Ca$_{3}$LaGa$_{4}$ in No. 123
functional: r2SCAN
per-atom electron population of the occupied Ga(4p) states: 2.5
band center ε_4p − E$_{F}$ of occupied Ga states: -1.54 eV

La4MgZn2Ga in R-3m
functional: r2SCAN
per-atom electron population of the occupied La(5d) states: 2.5
band center ε_5d − E$_{F}$ of occupied La states: -1.42 eV
per-atom electron population of the occupied La(4f) states: 0.1
band center ε_4f − E$_{F}$ of occupied La states: -0.81 eV
per-atom electron population of the occupied Zn(3d) states: 9.9
band center ε_3d − E$_{F}$ of occupied Zn states: -7.10 eV

InHfSbO6 in P-31c
functional: r2SCAN
per-atom electron population of the occupied In(5s) states: 0.5
In 5s-band center vs. VBM (occupied states): -4.96 eV
per-atom electron population of the occupied In(5p) states: 0.7
In 5p-band center vs. VBM (occupied states): -3.30 eV
per-atom electron population of the occupied Hf(5d) states: 1.6
Hf 5d-band center vs. VBM (occupied states): -3.01 eV

Mg$_{3}$InSn$_{4}$ in No. 123
functional: r2SCAN
per-atom electron population of the occupied In(5s) states: 1.5
band center ε_5s − E$_{F}$ of occupied In states: -4.53 eV
per-atom electron population of the occupied In(5p) states: 1.9
band center ε_5p − E$_{F}$ of occupied In states: -4.26 eV
per-atom electron population of the occupied Sn(5s) states: 1.7
band center ε_5s − E$_{F}$ of occupied Sn states: -6.98 eV

PbVO3 in P4mm
functional: r²SCAN+U
per-atom electron population of the occupied O(2p) states: 4.9
O 2p-band center vs. VBM (occupied states): -3.93 eV

BaRuSb$_{2}$ in No. 63
functional: r²SCAN+rVV10
per-atom electron population of the occupied Ba(5p) states: 6.0
band center ε_5p − E$_{F}$ of occupied Ba states: -13.43 eV
per-atom electron population of the occupied Ru(4d) states: 7.7
band center ε_4d − E$_{F}$ of occupied Ru states: -1.87 eV
per-atom electron population of the occupied Sb(5s) states: 1.7
band center ε_5s − E$_{F}$ of occupied Sb states: -9.46 eV

Ti2AgN in Cmcm
functional: r2SCAN
per-atom electron population of the occupied Ti(3d) states: 2.7
band center ε_3d − E$_{F}$ of occupied Ti states: -2.45 eV
per-atom electron population of the occupied Ag(4d) states: 9.7
band center ε_4d − E$_{F}$ of occupied Ag states: -5.11 eV
per-atom electron population of the occupied N(2p) states: 4.1
band center ε_2p − E$_{F}$ of occupied N states: -5.63 eV

CaFe$_{3}$Ti$_{4}$O$_{12}$ in No. 204
functional: r²SCAN+U
per-atom electron population of the occupied Fe(3d) states: 6.1
Fe 3d-band center vs. VBM (occupied states): -3.47 eV
per-atom electron population of the occupied Ti(3d) states: 1.9
Ti 3d-band center vs. VBM (occupied states): -4.58 eV
per-atom electron population of the occupied O(2p) states: 5.0
O 2p-band center vs. VBM (occupied states): -3.75 eV

Y$_{2}$Pt$_{3}$AuAl$_{4}$ in No. 115
functional: r2SCAN
per-atom electron population of the occupied Al(3p) states: 2.3
band center ε_3p − E$_{F}$ of occupied Al states: -3.42 eV

SrSn2As2 in R-3m
functional: r²SCAN+rVV10
per-atom electron population of the occupied Sn(5s) states: 1.6
band center ε_5s − E$_{F}$ of occupied Sn states: -7.22 eV
per-atom electron population of the occupied Sn(5p) states: 2.2
per-atom electron population of the occupied As(4s) states: 1.7
band center ε_4s − E$_{F}$ of occupied As states: -11.50 eV
per-atom electron population of the occupied As(4p) states: 4.1

Y$_{2}$AuO$_{4}$ in No. 139
functional: r2SCAN
per-atom electron population of the occupied Y(4d) states: 1.2
band center ε_4d − E$_{F}$ of occupied Y states: -4.59 eV
per-atom electron population of the occupied Au(5d) states: 9.1
band center ε_5d − E$_{F}$ of occupied Au states: -4.91 eV
per-atom electron population of the occupied O(2p) states: 5.0
band center ε_2p − E$_{F}$ of occupied O states: -4.27 eV

CaPt2In3 in Pn-3m
functional: r2SCAN
per-atom electron population of the occupied Pt(5d) states: 9.2
band center ε_5d − E$_{F}$ of occupied Pt states: -3.34 eV
per-atom electron population of the occupied In(5s) states: 1.3
band center ε_5s − E$_{F}$ of occupied In states: -5.56 eV
per-atom electron population of the occupied In(5p) states: 2.0
band center ε_5p − E$_{F}$ of occupied In states: -3.14 eV